Simulation summary

With r²SCAN, we obtain for perovskite HfS3Sr in Pnma, orthorhombic a net magnetization of 0.0 μB per atom. With r2SCAN+U, we obtain for CaTi2O4 in Cmcm a maximum magnetic moment on an individual atom of 0.64 Bohr magnetons, a μ_0M_s of 0.00 T and a lowest energy among non-FM spin configurations, referenced to FM of -112 meV per magnetic atom. Calculations on C3Cr2Y2 in C2/m, monoclinic with PBE yield a volume of 13 Å³ per atom. With r²SCAN, we obtain for CoIn8Y2 in P4/mmm, tetragonal a bulk modulus B_0 of 69 GPa. Calculations on AsCu4Te3 in Fmm2, orthorhombic with PBEsol yield a net magnetization of 0.0 μB per atom. With rev-vdW-DF2, we obtain for BrCl4P in P-43m, cubic a net magnetization of 0.0 μB per atom. With r²SCAN, we obtain for CuMgSi in P4/nmm, tetragonal a density ρ of 4.10 g/cm3, a formation energy with respect to competing phases of 38 meV per atom, an atomization energy per atom of 3.58 eV per atom and a DOS at E_F of 0.28 per eV per atom. With r2SCAN+rVV10, we obtain for Na2AlF5 in P4/mmm a theoretical min. direct gap of 6.87 eV. Calculations on Cl3SrTl in Pnma, orthorhombic with r2SCAN+rVV10 yield a theoretical VBM–CBM gap of 4.6 eV. With HSE06, we obtain for calcite-type BCrO3 a HSE06 band gap of 4.24 eV. With r²SCAN, we obtain for BIrPt6Rh2 in R3m, rhombohedral a density ρ of 18.67 g/cm3, a formation energy with respect to competing phases of 23 meV per atom, an atomization energy per atom of 5.91 eV per atom and a DOS at E_F of 1.39 per eV per atom. Calculations on KLaNaNbO5 in P4/nmm, tetragonal with HSE06 yield a theoretical VBM–CBM gap of 5.1 eV. With PBE, we obtain for IrRbS6Sn2 in C2/m, monoclinic a density ρ of 4.04 g/cm3, a formation energy with respect to competing phases of -106 meV per atom and an atomization energy per atom of 3.96 eV per atom. With r2SCAN+U, we obtain for Cr2Na3O10Ti3 in P2/m, monoclinic a density ρ of 3.92 g/cm3 and a formation energy with respect to competing phases of 64 meV per atom. With HSE06, we obtain for BiS6Y3 in C2/m, monoclinic a theoretical VBM–CBM gap of 2.5 eV. With r2SCAN+D4, we obtain for H16N4P4 in I-4, tetragonal a net magnetization of 0.0 μB per atom.